Formula	Symmetry	Functional	Total energy per atom referenced to the wurtzite (B4) structure [meV atom⁻¹]
silicon carbide	P3m1	GGA-PBE	-2.54
magnesium oxide	P63/mmc	GGA-PBEsol	442.9